{"compound": "Hf₂O₃", "space_group": "C2/m, #12", "method": "r2SCAN", "shortest distance from Hf to its first shell of neighbours [Å]": 2.101, "longest distance from Hf to its first shell of neighbours [Å]": 2.229}
{"compound": "HfZr₂Pd₄As₄", "space_group": "Pm, #6", "method": "r2SCAN", "shortest distance from Hf to its first shell of neighbours [Å]": 2.749, "longest distance from Hf to its first shell of neighbours [Å]": 3.199}
{"compound": "Sr3Ca3HfO8", "space_group": "C2/m", "method": "HSE06", "shortest distance from Hf to its first shell of neighbours [Å]": 2.087, "longest distance from Hf to its first shell of neighbours [Å]": 2.122}